First-principles data

Crystal  Symmetry  Method  Result
β1-Cu3Al  -  r2SCAN  rigidity modulus 43 GPa
Li3GaO3  R-3, rhombohedral  r2SCAN+rVV10  rigidity modulus 71 GPa; Young's modulus 179 GPa
BiSc(BO3)2  R-3  r2SCAN  rigidity modulus 64 GPa; Young's modulus 168 GPa
Hf2GeSi3  Amm2  r2SCAN  rigidity modulus 95 GPa; Young's modulus 230 GPa
Th3Os4Si4  Immm  r2SCAN  rigidity modulus 59 GPa; Young's modulus 159 GPa
Hf2Mo3N6  P6_3/mcm, hexagonal  r2SCAN  rigidity modulus 133 GPa; Young's modulus 342 GPa
BiZnO3  R3, rhombohedral  r2SCAN  rigidity modulus 34 GPa; Young's modulus 95 GPa
potarite (PdHg)  P4/mmm, tetragonal  r2SCAN  rigidity modulus 37 GPa; Young's modulus 100 GPa
LaAl3  P6_3/mmc, hexagonal  r2SCAN  rigidity modulus 39 GPa; Young's modulus 100 GPa
BaIn2Se2  R-3m  r2SCAN+rVV10  rigidity modulus 19 GPa; Young's modulus 49 GPa
AuGe7V16O48  P1  r2SCAN+U  rigidity modulus 81 GPa; Young's modulus 211 GPa
ThAgSbO  P4/nmm, tetragonal  r2SCAN  rigidity modulus 49 GPa; Young's modulus 126 GPa
Y2MgNiO6  P2_1/m, monoclinic  r2SCAN+U  rigidity modulus 96 GPa; Young's modulus 245 GPa
La6GaTe5  P-3m1  r2SCAN+D4  rigidity modulus 26 GPa; Young's modulus 67 GPa
La3Co4Si2B2I  I-4m2  r2SCAN  rigidity modulus 33 GPa; Young's modulus 89 GPa
Rb2Ba22Si8O39  P4/m  r2SCAN  rigidity modulus 33 GPa; Young's modulus 87 GPa